a Si vacancy near the interface of SiO2 on 4H-SiC(1-100), 0.2 Å into the 4H-SiC from interface 2, at a site bonded to 3 C + 1 O by HISS (remark: one site in one model; the same calculation in HSE06 missed its lab check) => defect level (-2/-3) above EV of 4H-SiC 3.61 eV